Simulation summary

## SrBe2P2 [I4/mmm]
PET-MAD-S 1.6+D3(BJ) (machine-learned potential) results
remark: without LO-TO splitting
top zone-centre optical mode: 590 1/cm

## MnPd4Al5 [P4/mmm]
DFT-PBEsol results
remark: without LO-TO splitting
top zone-centre optical mode: 339 1/cm